DFT results

Task: estimate the r2SCAN result for CaPt3AuB [P6/mmm].
Answer: resistivity times mean free path along worst axis 28.2 ×10⁻¹⁶ Ω m²

Task: estimate the r2SCAN result for La2Zn3 [Fdd2].
Answer: resistivity times mean free path along worst axis 25.8 ×10⁻¹⁶ Ω m²

Task: estimate the r2SCAN result for BaIr2Si2 [P21/c].
Answer: resistivity times mean free path along worst axis 72.5 ×10⁻¹⁶ Ω m²

Q: What does r2SCAN give for W4Cr2Al3C3 [C2/c]?
A: The resistivity times mean free path along worst axis is 36.0 ×10⁻¹⁶ Ω m² and the spin polarisation of current is -46 %.